[DFT-r2SCAN] Ca2 Ge1 Ir2 (C2/c), non-spin-polarized: modulus of rigidity = 42 GPa, elastic modulus (E) = 110 GPa
[DFT-r2SCAN] HoAgSe2 (R3m): average volume per atom = 26.3 Å³ per atom
[the RPA on formation and cohesion (on PBE's orbitals)] 1T-IrTe2: RPA energy of formation ΔEf = -0.28 eV atom⁻¹, cohesive energy in the random-phase approximation = 4.04 eV atom⁻¹
[DFT-r2SCAN] ScAl2Cr3S8 (R-3m): density = 3.23 g/cc, decomposition energy ΔEd (compound minus competing phases) = 35 meV/atom, energy of cohesion = 4.50 eV atom⁻¹, total density of states (TDOS) at EF = 0.35 per eV per atom
[r2SCAN+rVV10] Cu1 I1 O6 Sr1 (R3): formation enthalpy = -1.19 eV atom⁻¹
[linear response in PBEsol] As1 Ca1 Ru2 Si1 (I4mm): electron-phonon mass enhancement parameter λ = 0.36
[DFT-HSE06] Ge3N4 (P63/mmc): calculated energy gap = 2.19 eV
[DFT-PBE] AgMn4F12 (Im-3m): density = 3.74 g/cc, energy of cohesion = 4.16 eV atom⁻¹, total density of states (TDOS) at EF = 0.16 per eV per atom
[DFT-r2SCAN] Gd2 Ni1 Sb2 (P63mc): magnetic moment per atom = 0.00 μ_B/atom
[r2SCANh] ordered MgSe0.2S0.8 (I-4): average volume per atom = 23.3 Å³ per atom
[DFT-r2SCAN] Cu1 Li2 N1 (P6/mmm): average volume per atom = 10.7 Å³ per atom
[DFT-r2SCAN] Al1 F1 O4 Sr3 (I4/mcm): density = 4.87 g/cc, decomposition energy ΔEd (compound minus competing phases) = -30 meV/atom, energy of cohesion = 5.71 eV atom⁻¹